First-principles data

- CaSiP₂ (P4₁2₁2), at a temperature of 300 K: r2SCAN meta-GGA median free path of the heat carriers 29 nm, median group speed of heat-conducting phonon modes 3.1 km/s, median τ of heat-carrying phonons 9.2 ps
- Ba₃Ge₆O₉N₄ (P3), at a temperature of 300 K: r2SCAN meta-GGA median free path of the heat carriers 28 nm, median group speed of heat-conducting phonon modes 2.4 km/s, median τ of heat-carrying phonons 9.6 ps
- Sm₂SiO₄Te (Pbcm), at a temperature of 300 K: r2SCAN meta-GGA median free path of the heat carriers 15 nm, median group speed of heat-conducting phonon modes 2.0 km/s, median τ of heat-carrying phonons 7.4 ps
- Zn2Si2AsP3 (C2), at 300 K: r2SCAN meta-GGA median free path of the heat carriers 430 nm, median group speed of heat-conducting phonon modes 3.5 km/s, median τ of heat-carrying phonons 110 ps
- marcasite-type RuN₂, at a temperature of 600 K: r2SCAN meta-GGA median free path of the heat carriers 28 nm, median group speed of heat-conducting phonon modes 4.0 km/s, median τ of heat-carrying phonons 6.3 ps
- KHSeO3 (P-1), at 300 K: r2SCAN meta-GGA median free path of the heat carriers 6.1 nm, median group speed of heat-conducting phonon modes 2.0 km/s, median τ of heat-carrying phonons 2.9 ps
- Tl₂MnHf₂Se₆ (C2/m), at a temperature of 300 K: r2SCAN+rVV10 median free path of the heat carriers 16 nm, median group speed of heat-conducting phonon modes 1.6 km/s, median τ of heat-carrying phonons 11 ps
- SrCaTi₂Ge₂O₁₀ (P2₁), at a temperature of 300 K: r2SCAN meta-GGA median free path of the heat carriers 16 nm, median group speed of heat-conducting phonon modes 3.1 km/s, median τ of heat-carrying phonons 4.6 ps